1. O(2×1)/Mo(110) with threefold-hollow adsorption at θ_O = 0.5, surface Mo atom (bonded to O and 10 Mo, and to N of the adsorbate; 1.2 Å below the adsorbate-free surface's top heavy atom; one of 2 alike) beside intact adsorbed N2O, adsorption density 0.89 nm⁻²: r²SCAN on r²SCAN+rVV10 geometries (remark: at best metastable, as a reacted form is lower) Bader effective charge of molybdenum in the ground state 0.62 e, Mo Bader charge (core-hole state, incl. hole charge) 0.18 e, range of initial-state Mo 3d5/2 core-level shifts among like atoms (max − min) 0.06 eV